Simulation summary

compound, space group, system, functional, remark, result
Cd₆S₅Se, "P1, No. 1", "substitutional Cl on the S site (Cl_S) (site 2 of 3), substitution level 1/15", DFT-PBEsol, doubtful, ΔE_sub 0.47 eV
GeSiO4, Cmmm, "(010) surface, 9.2 Å film", HSEsol, -, calculated direct band gap 4.093 eV
Ca₅PdAu₄, -, "slab model of the (110) surface, thickness of about 8 Å, with substitution of the outermost Au by Li", DFT-PBEsol, -, calculated band gap E_g 0.00 eV
Zn₂NI (100), "Pnma, No. 62", thickness t = 9.5 Å, r²SCAN+D3(BJ)-ATM, -, E_vac − E_CBM 4.18 eV